r2SCAN gives ZrRh$_6$Al$_5$ (Cmmm) a mean interband ε2 from 800 to 2500 nm of 26.

r2SCAN predicts that Fe$_4$InSb$_{12}$ (Im$\bar{3}$) has an electrons per atom (filled shells, Fe 3d) of 6.9, a band centre from the Fermi level (filled shells, Fe 3d) of -1.98 eV, an electrons per atom (filled shells, In 5s) of 1.7, a band centre from the Fermi level (filled shells, In 5s) of -4.14 eV, an electrons per atom (filled shells, In 5p) of 1.4 and an electrons per atom (filled shells, Sb 5s) of 1.7.